Calculations on substitutional Ni on Si sites at the (110) twin boundary of MnP-type NiSi (substituting on the most open Si site, one antisite atom per 0.68 nm²) with r²SCAN (remark: not checked against measurements) yield a segregation energy from a substitutional site in bulk NiSi (negative if bound) of -0.14 eV.